Simulation summary

Formula	Space group	System	Functional	Remark	Result
TaNb2MoW2	C2/m	-	MS-B86bl	-	near-Fermi-level density of states (DOS, window half-width ≈ 0.4 eV) 0.718 states/eV per atom
Nb2Zn3Ga	R-3m	neutral Ga-on-Nb antisite, 24-atom cell, from the pure elements	LDA	doubtful: it includes the strain energy of another functional's geometry	formation energy 1.7 eV
SiC	-	P substituting for Si in a sheet, 4.17% P	HSE06	-	electron affinity (EA) 2.4 eV
TaCo2Ni	-	(0001) slab, ≈12-Å-thick layer, indices in the ordered crystal's lattice basis	HSE06	-	magnetic moment per atom 0.4 μB/atom
BeAcGeH	P3m1	neutral germanium-on-beryllium antisite defect (GeBe), 36-atom supercell, referenced to the pure elements	HSE06	doubtful: it includes the strain energy of another functional's geometry	formation energy 1.0 eV
MoVPt2Se8	P2	neutral missing platinum atom (Va_Pt) (site 1 of 2), 24-atom host supercell	BEEF-vdW	doubtful: the average over energy may be far from the value at the Fermi level itself, and can even change the other way	near-Fermi-level density of states (DOS, window half-width ≈ 0.4 eV) 0.358 states/eV per atom
Sr5Pt2Sn	Fmmm	zinc on the platinum site (ZnPt), 1/8 substitution	HSE06	-	near-Fermi-level density of states (DOS, window half-width ≈ 0.4 eV) 0.498 states/eV per atom
La2Zn2AlIn	Cm	-	MACE-MPA-0 (machine-learned potential)	-	Debye temperature from elastic constants 252.4 K
MgFe6Ge4 (0001) surface	R-3m	d_slab = 13.0 Å	r²SCAN	-	vacuum work function 4.9 eV
InAl4P2Sb3	Cm	-	PBEsol	-	directionally averaged hole effective mass (harmonic mean) 0.325 m_0
Fe2PtCoNi5	Cm	-	PBEsol	-	ΔHf -0.1 eV/atom
PtGeSb (010) surface	P21/c	d_slab = 9.7 Å	PET-MAD-S 1.6 (machine-learned potential)	-	surface energy per unit area 1.0 J/m²
CrIr2	-	(001) slab, approximately 8 Å in thickness, {0001}-oriented with respect to the parent hexagonal axes	SCAN+rVV10	-	near-Fermi-level density of states (DOS, window half-width ≈ 0.2 eV) 1.059 states/eV per atom
Mg5CuNi2O8	P4/mmm	neutral missing magnesium atom (VMg) (site 1 of 2), 32-atom host supercell	PBEsol	-	near-Fermi-level density of states (DOS, window half-width ≈ 0.4 eV) 0.239 states/eV per atom; total magnetic moment per cell 0.015 μB; largest atomic spin magnetic moment 0.008 μB
HfTiAg2	P4mm	(110) surface, 9.4 Å film	mTASK	-	vacuum work function 3.8 eV
CrPd6Ru2	Immm	-	MS-B86bl	doubtful	magnetic moment per atom 0.0 μB/atom